Calculated properties

## Si(001)-2×1 slab with Ge as its top layer and no other adsorbates, reaction SbH* → Sb* + H* (decomposition of an adsorbed fragment; the group's H moves to a surface Ge atom that is two bonds from its site) bridging the two atoms of one dimer (Ge and Ge), in-plane supercell area of 2.36 nm²
RPBE//r2SCAN+rVV10 results
remark: r2SCAN+rVV10 missed its lab check on barriers; a spin crossing wasn't calculated; the path was followed in a higher electronic state
activation energy: 0.75 eV
backward energy barrier: 0.55 eV

## h-BN (space group P63/mmc), C–C complex (C_N–C_B), at the measured lattice, charge -1, spin 1/2, about C2v symmetry, nucleus: N with 1 C at 1.42 Å and 2 B at 1.44 to 1.46 Å, 1.42 Å from the atom with the most spin, mean of 2 alike
r2SCAN on HSE06 geometries results
¹⁴N nuclear quadrupole coupling constant: 1.84 MHz
spin density integrated over the atom's Voronoi cell: 0.005 electrons

## amorphous In-Ga-Zn oxide (In:Ga:Zn = 1:4:1), O atom (bonded to 3 Ga; 2.63 Å from the defect) at an O vacancy (charge 0; the missing O was bonded to 3 Ga; nearest metals Ga at 1.4 Å, Ga at 1.7 Å, Ga at 2.0 Å, Ga at 3.3 Å and Ga at 3.7 Å)
r2SCAN results
remark: not checked against measurements; a learned potential made the glass; includes a lasting rearrangement of the glass; with the core hole its sign may differ
initial-state ΔBE(O 1s) vs. the O mean in the defect-free film: 0.07 eV
O 1s binding energy shift without final-state effects, relative to the same atom in the absence of the defect: 0.57 eV

## H interstitial in amorphous In-Mg-Zn-O (In:Mg:Zn = 3:1:2), Q = -1, μ3-hydroxo, r(M–O) = 2.10, 2.18, 2.34 Å for M = Zn, Mg, In, shortest r(H···O′) = 1.93 Å
r2SCAN results
remark: a learned potential made the glass; this method's wavenumbers just missed their lab check
harmonic O–H bond-stretching wavenumber: 3679 cm⁻¹
oxygen–hydrogen bond length: 0.964 Å
H Bader charge: 0.55 e

## monolayer GaSe on a polar monolayer of CuBiP2Se6, √3×√3 on 1×1 cells, rotated by 30°, the polar layer strained to fit, as the polar layer's dipole switches from away from GaSe to toward it
optB86b-vdW results
remark: not checked against measurements; sensitive to the choice of valence shells
change in areal energy density: -0.40 meV/Å^2

## monoclinic HfO2, O-site Te (Te_O), charge -1, spin 1/2, on the O site with 3 Hf at a mean 2.08 Å, about C1 symmetry, nucleus: O with 4 Hf at 2.10 to 2.27 Å, 2.1 Å from the atom with the most spin
HSE06 results
¹⁷O HFC principal value Aii (lowest in magnitude): 6.69 MHz
oxygen-17 hyperfine interaction tensor eigenvalue with the middle absolute value: 9.86 MHz
¹⁷O principal hyperfine coupling constant (largest in magnitude): -12.2 MHz
core-polarization contribution to the ¹⁷O isotropic hyperfine coupling constant: 2.95 MHz

## amorphous SiO2 on amorphous InGaZnO4 (model 2), Si atom (bonded to 3 O at 1.59 to 1.64 Å and 1 F at 1.62 Å; bonded to the added F; 0.5 Å into the amorphous SiO2 from the interface) at an O vacancy with added H and F (charge +2; 0.9 Å into the amorphous InGaZnO4 from the interface) in a stack
PBEsol ΔSCF on HSE06 geometries results
remark: atoms' shifts narrowly missed their lab check; one small model of the interface; the frozen core made Si's shifts 12% too large in test molecules
core-level shift (CLS) of Si 2p from its mean binding energy inside the pristine (defect-free) amorphous SiO2: 1.27 eV
Si 2p initial-state shift with respect to the average binding energy in the interior of the amorphous SiO2 without the defect: 1.50 eV
final-state relaxation component of the silicon 2p photoemission shift from the average line inside the amorphous SiO2 before the defect is introduced: -0.23 eV

## TiN(100) surface without adsorbates, reaction MgCp2 → Mg(C5H5)* + C5H5* (dissociative adsorption), A = 1.16 nm² per surface cell
RPBE//r2SCAN+rVV10 results
remark: r2SCAN+rVV10 missed its lab check on barriers; a higher saddle may lie on the way; a lower path may exist; a structure isn't fully relaxed; the saddle covers only a later part of the step; the saddle may be that of another motion
reaction barrier referenced to the starting point of the path: 0.48 eV
apparent barrier referenced to separated reactants: 1.40 eV
effective energy barrier (largest climb from any state to any later state on the path): 1.40 eV

## Si on Hf's site near the interface of monoclinic HfO2(001) on amorphous SiO2, 1.3 Å into the monoclinic HfO2 from interface 1, at a site bonded to 7 O
HSE06 results
remark: one site in one model; a metastable level; this method missed its lab check
vertical +1→0 transition level above the VBM of monoclinic HfO2: 2.80 eV
relaxation energy after the vertical transition from charge +1 to 0: 1.82 eV
mass-weighted displacement ΔQ between charge states +1 and 0: 4.2 amu^½ Å

## diffusion of the interstitial O along the coincidence interface of IrAl(110) with Ta-terminated WC-type TaN(0001), coincidence-site match of 9:16 surface cells, θ = 5.9°, TaN strain -0.4%, -4.2%
PBEsol results
remark: the same calculation in r2SCAN missed its lab check; an idealized interface
Em along [001]: 2.46 eV
Em along [1-10]: 2.46 eV
lowest-direction migration energy relative to bulk: 2.17 eV
migration barrier in the easiest direction minus the bulk's, plus the segregation energy: -1.16 eV

## sapphire (Al2O3), vacancy–Hf complex (V_O–Hf_Al), charge 0, spin 1/2, about C1 symmetry, nucleus: O with 4 Al at 1.85 to 2.02 Å, 3.27 Å from the atom with the most spin
HSE06 results
¹⁷O HFC principal value Aii (lowest in magnitude): -24.7 MHz
oxygen-17 hyperfine interaction tensor eigenvalue with the middle absolute value: -24.8 MHz
¹⁷O principal hyperfine coupling constant (largest in magnitude): -39.6 MHz
core-polarization contribution to the ¹⁷O isotropic hyperfine coupling constant: 3.55 MHz

## amorphous indium gallium oxide with an atomic In:Ga ratio of 1:1, In atom (bonded to 4 O and 1 H; to 5 O without the defect; 1.84 Å from the defect) at an O vacancy holding one H (charge +1; as H on metal; the missing O was bonded to 1 In and 2 Ga; nearest metals Ga at 1.6 Å, In at 2.1 Å, Ga at 2.1 Å, In at 3.5 Å and Ga at 3.7 Å)
HSE06 on r2SCAN geometries results
remark: such values missed their lab check, which had only other elements; a learned potential made the glass
¹¹⁵In NQCC (C_Q): 258 MHz

## B1 MgO, B–B complex (B_Mg–B_Mg), charge +1, spin 1/2, about C2 symmetry, nucleus: O with 1 B at 1.43 Å and 4 Mg at 2.01 to 2.41 Å, 1.43 Å from the atom with the most spin, mean of 2 alike
r2SCAN on HSE06 geometries results
remark: this charge is never the stable one; in a test radical the isotropic part was over 25% off the all-electron value
isotropic hyperfine parameter a for ¹⁷O: -27.6 MHz
anisotropic part b of the ¹⁷O hyperfine interaction (A∥ = a_iso + 2b): -11.8 MHz

## unfunctionalized RuAl(110), ordered monolayer of the phosphonic acid C6H6F9O3P (R-PO(OH)2 → RPO3H* + ½ H2, R = 1H,1H,2H,2H-perfluorohexyl), Γ = 3.19 molecules nm⁻², 2/cell
BEEF-vdW on rev-vdW-DF2 geometries results
remark: this kind of calculation missed its lab check; r2SCAN+rVV10's magnetism here may be an artefact; such changes were mostly too negative
work function change upon coating: -0.08 eV

## cell of 16 BaO formula units in the NaCl structure with 2 Ca substituting for Ba, one quasi-random cell, stress-free, space group Fmm2, pseudocubic axes a ≤ b ≤ c, single domain at 0 K and fixed strain
LDA results
remark: the same calculation in r2SCAN+rVV10 missed its lab check; a very soft mode makes the permittivity uncertain along one axis; functionals disagree on whether it's polar; the cell is polar, so this may be a frozen ferroelectric's response
smallest principal component of the static permittivity tensor: 35.9
intermediate principal static relative permittivity: 180
largest principal zero-frequency dielectric constant: 182

## gaseous SnCl(OH)3, name: chlorotrihydroxotin
binary-encounter-Bethe (BEB) theory on G0W0 levels//ωB97X-D3(BJ) results
remark: this method missed its lab check
maximum total ionisation cross section by electron impact: 12.3 Å²